Calculated properties

When MgCd3HgO5 in P1 is calculated with MACE-MPA-0 (machine-learned potential) (remark: doubtful: the cell and its end members may not have kept one structure), the formation energy referenced to the I-4 phases of MgCd4O5 and MgHg4O5 is 0.472 meV atom⁻¹. We ran DFT-LDA on triclinic Cd2 Hg2 Mg1 O5 in P1, No. 1 (remark: doubtful: the cell and its end members may not have kept one structure) and found that its formation energy referenced to the I-4 phases of MgCd4O5 and MgHg4O5 is -2.003 meV atom⁻¹.